According to r2SCAN, La₂LiO₃H [#71] (remark: without LO-TO splitting) has a maximum zone-center phonon frequency (no LO-TO splitting) of 1348 cm-1.
At the PET-MAD-S 1.6+D3(BJ) (machine-learned potential) level, Cu₂SrTe₂ [#139] ([100] axis strained uniaxially by -1.2%) (remark: without LO-TO splitting) shows a maximum zone-center phonon frequency (no LO-TO splitting) of 153 cm-1.
According to r2SCAN, AgRbSb₂S₄ [#5] (remark: without LO-TO splitting) has a maximum zone-center phonon frequency (no LO-TO splitting) of 348 cm-1.
At the BEEF-vdW level, MoAuLiO₄ [#82] (remark: without LO-TO splitting) shows a maximum zone-center phonon frequency (no LO-TO splitting) of 833 cm-1.
At the r2SCAN level, Ag₈Re [#139] (in the unit cell of RePt₈) (remark: without LO-TO splitting) shows a maximum zone-center phonon frequency (no LO-TO splitting) of 202 cm-1.
At the PET-OMat-S (machine-learned potential) level, Ge₂Sn₇C [#160] (remark: without LO-TO splitting) shows a maximum zone-center phonon frequency (no LO-TO splitting) of 487 cm-1.
At the PBEsol level, YIn₂Sc₂N₅ [#12] (remark: without LO-TO splitting) shows a maximum zone-center phonon frequency (no LO-TO splitting) of 576 cm-1.
At the r2SCAN level, ZnSbP [#24] (in the unit cell of ZnAsP) (remark: without LO-TO splitting) shows a maximum zone-center phonon frequency (no LO-TO splitting) of 382 cm-1.
At the SevenNet-0 (machine-learned potential) level, GaKC₂O₆ [#148] (remark: without LO-TO splitting) shows a maximum zone-center phonon frequency (no LO-TO splitting) of 1353 cm-1.
At the Stillinger-Weber (force field) level, ZnCdTe₂ [#115] (remark: without LO-TO splitting) shows a maximum zone-center phonon frequency (no LO-TO splitting) of 268 cm-1.
According to r²SCAN+D3(BJ), PtHf₃Se₈ [#164] (-0.8% biaxial strain parallel to (0001)) (remark: without LO-TO splitting) has a maximum zone-center phonon frequency (no LO-TO splitting) of 239 cm-1.
According to PBEsol, Sc3S2 [R-3m] (remark: without LO-TO splitting) has a maximum zone-center phonon frequency (no LO-TO splitting) of 346 cm-1.
According to r2SCAN, Au3BiTe4 [C2/m] (on the lattice of Ag3BiTe4) (remark: without LO-TO splitting) has a maximum zone-center phonon frequency (no LO-TO splitting) of 164 cm-1.
At the HSE03+SOC level, Zr₂CaSrO₆ [#44] (remark: without LO-TO splitting) shows a maximum zone-center phonon frequency (no LO-TO splitting) of 801 cm-1.
At the PBEsol level, Nb₃W₄ [#160] (remark: without LO-TO splitting) shows a maximum zone-center phonon frequency (no LO-TO splitting) of 255 cm-1.
According to PBEsol, Ga₂CuAsTe₂ [#119] (remark: without LO-TO splitting) has a maximum zone-center phonon frequency (no LO-TO splitting) of 245 cm-1.
At the PET-OMat-S (machine-learned potential) level, HfRu₂Ge₂ [#139] (remark: without LO-TO splitting) shows a maximum zone-center phonon frequency (no LO-TO splitting) of 311 cm-1.
According to PET-OMAD-S (machine-learned potential), Ta₂SiGe₃ [#8] (remark: without LO-TO splitting) has a maximum zone-center phonon frequency (no LO-TO splitting) of 286 cm-1.
According to PBEsol, Hg₃MgTe₄ [#115] (remark: without LO-TO splitting) has a maximum zone-center phonon frequency (no LO-TO splitting) of 256 cm-1.
According to PET-OMat-S (machine-learned potential), Ir₆TiHfSc₄ [#12] (remark: without LO-TO splitting) has a maximum zone-center phonon frequency (no LO-TO splitting) of 279 cm-1.
According to HSE06, HgLaRbBr₆ [#149] (under 1 GPa) (remark: without LO-TO splitting) has a maximum zone-center phonon frequency (no LO-TO splitting) of 168 cm-1.
According to r²SCAN+D3(BJ), Hf₃SSe₂Te₃ [#156] (remark: without LO-TO splitting) has a maximum zone-center phonon frequency (no LO-TO splitting) of 282 cm-1.
At the MACE-MPA-0 (machine-learned potential) level, GeSi₇C₂ [#160] (under 6 GPa) (remark: without LO-TO splitting) shows a maximum zone-center phonon frequency (no LO-TO splitting) of 675 cm-1.
At the LDA level, Ni₃Nb [#221] (remark: without LO-TO splitting) shows a maximum zone-center phonon frequency (no LO-TO splitting) of 253 cm-1.